DFT results

cyclo[CCCCH(O)CH]_ad → CCHCH(O)CC_ad on the (10-15) surface of Ru | rev-vdW-DF2 (remark: this method missed its lab check) | intrinsic activation energy of the surface step, from the adsorbed reactant 0.72 eV